Compound; System; Method; Remark; Result
a free-standing (010) film of 6 cation layers cut from antipolar orthorhombic (Pbca) ZrO2; indexed on a 10.1 × 5.3 × 5.1 Å cell, with 2 H2O taken up on each face per 51 Å² cell; r2SCAN on r2SCAN+rVV10 geometries; "the same calculation in r2SCAN+rVV10 missed its lab check; the bare film is only metastable"; binding energy per adsorbed H2O relative to the pristine film (negative for favorable binding) -2.103 eV
a free-standing (110) film of 6 cation layers cut from tetragonal (P42/nmc) Hf0.5Zr0.5O2; indexed on a 3.6 × 3.6 × 5.2 Å cell, Hf and Zr in alternate planes, with 2 × (O replaced by NH) on each face per 26 Å² cell; r2SCAN+rVV10; "not checked against measurements; the bare film is only metastable; it may have no barrier to the lower form; only metastable"; energy of reaction of the bare film with NH3 to release H2O, per O replaced by NH (exothermic if negative) 0.882 eV
a free-standing (101) film of 5 cation layers cut from tetragonal (P42/nmc) HfO2; indexed on a 3.6 × 3.6 × 5.2 Å cell, with 6 H2O taken up on each face per 45 Å² cell; PBEsol on r2SCAN+rVV10 geometries; "the same calculation in r2SCAN+rVV10 missed its lab check; the bare film is only metastable"; binding energy per adsorbed H2O relative to the pristine film (negative for favorable binding) -1.005 eV